- Nb2Re5W (Imm2): MACE-MPA-0 (machine-learned potential) lowest optical phonon frequency at Γ (imaginary shown as negative) 34.47 cm-1
- CuIn2LiSe4 (I-42m): MACE-MPA-0 (machine-learned potential) lowest optical phonon frequency at Γ (imaginary shown as negative) 53.00 cm-1
- AlAuLa (C2/m): MACE-MPA-0 (machine-learned potential) lowest optical phonon frequency at Γ (imaginary shown as negative) 44.71 cm-1
- Ba3Co (Cmmm): MACE-MPA-0 (machine-learned potential) lowest optical phonon frequency at Γ (imaginary shown as negative) 39.35 cm-1
- MgMnO6Sn2 (R3): SevenNet-l3i5 (machine-learned potential) lowest optical phonon frequency at Γ (imaginary shown as negative) 130.5 cm-1
- ZrTiMo2Si2 (Pmn21): PET-MAD-S 1.6 (machine-learned potential) lowest optical phonon frequency at Γ (imaginary shown as negative) 129.8 cm-1
- Rb2Hg3Pb2S8 (P-1): DFT-PBEsol lowest optical phonon frequency at Γ (imaginary shown as negative) 21.66 cm-1
- Ti4InSiC2 (P-6m2): DFT-PBEsol lowest optical phonon frequency at Γ (imaginary shown as negative) 83.51 cm-1
- Al2GaP3 (P3m1), under uniaxial strain of +1.6% in the [0001] direction: DFT-PBEsol lowest optical phonon frequency at Γ (imaginary shown as negative) 84.50 cm-1
- MnPt3Si4Y2 (P-4m2): DFT-PBEsol lowest optical phonon frequency at Γ (imaginary shown as negative) 73.05 cm-1
- SSe3TaW (P-3m1): HSE06+D3(BJ) lowest optical phonon frequency at Γ (imaginary shown as negative) 18.54 cm-1
- Hf5Fe4Al (P4/mmm): DFT (r2SCAN) (remark: doubtful) lowest optical phonon frequency at Γ (imaginary shown as negative) 46.85 cm-1
- B3Nb5Ti (R3): PET-OMat-S (machine-learned potential) lowest optical phonon frequency at Γ (imaginary shown as negative) 169.0 cm-1
- Co3GeNb3Si2 (P-6): PET-OMat-S (machine-learned potential) lowest optical phonon frequency at Γ (imaginary shown as negative) 84.87 cm-1
- Cu5La (F-43m): PET-MAD-S 1.6 (machine-learned potential) lowest optical phonon frequency at Γ (imaginary shown as negative) 86.64 cm-1
- Mn2N (P63/mmc): HISS lowest optical phonon frequency at Γ (imaginary shown as negative) 140.8 cm-1